Q: What does r²SCAN give for SrY3Sc4S8 [P2/m]?
A: The surface energy for the energetically favored orientation and termination is 0.53 J/m² and the work function Φ for the most stable facet and termination is 1.99 eV.

Task: estimate the r²SCAN result for Cs4Ta7Se14 [P-6].
Answer: surface energy for the energetically favored orientation and termination 0.19 J/m²

Task: estimate the r²SCAN result for Rb2Sc6Se9 [P-31m].
Answer: surface energy for the energetically favored orientation and termination 0.28 J/m²

Task: estimate the r²SCAN result for cubic Laves phase CaPt2.
Answer: surface energy for the energetically favored orientation and termination 1.22 J/m², work function Φ for the most stable facet and termination 2.03 eV and top-view Pt coverage of the most stable facet 68 %

Q: What does r²SCAN give for Nb5IrB4 [Pmmn] (element: Ir)?
A: The surface energy for the energetically favored orientation and termination is 2.80 J/m², the work function Φ for the most stable facet and termination is 4.63 eV and the top-view Ir coverage of the most stable facet is 76 %.

Q: What does r²SCAN give for K2Sc12Ge3PS11 [C2]?
A: The surface energy for the energetically favored orientation and termination is 0.35 J/m² and the work function Φ for the most stable facet and termination is 0.81 eV.

Q: What does r²SCAN give for Ba2Ti4O7N [I4/mmm]?
A: The surface energy for the energetically favored orientation and termination is 0.47 J/m² and the work function Φ for the most stable facet and termination is 1.02 eV.

Q: What does r²SCAN give for BaSr2La9Cu6N12 [C2/m]?
A: The surface energy for the energetically favored orientation and termination is 0.51 J/m² and the work function Φ for the most stable facet and termination is 1.54 eV.